DFT results

AlAu2Mn in P63/mmc, #194, neutral antisite Au on the Al sublattice (Au_Al), 32-atom supercell
functional: DFT-HSE06
DOS near E_F (about ±0.4 eV): 0.223 states/eV per atom
spin polarization near the Fermi level: 2.93 %
largest local spin magnetic moment μ_spin: 4.571 μB